formula; symmetry; method; result; lab value
rock salt scandium mononitride; Fm-3m; BEEF-vdW, with its ensemble's spread; formation energy -1.89 eV/atom; formation enthalpy = -75 kcal/mol (298 K)
cubic GaMo4S8; -; optB88-vdW; cell parameter a 9.814 angstrom; a = 9.73 Å (single crystal, X-ray diffraction)
cesium silver antimony chloride double perovskite; Fm-3m; optB86b-vdW; calculated E_gap 1.26 eV; -
AlB2-type manganese diboride; -; r²SCAN; "cell parameter a 3.008 angstrom; lattice parameter c 3.027 angstrom"; a = 3.009, c = 3.039 Å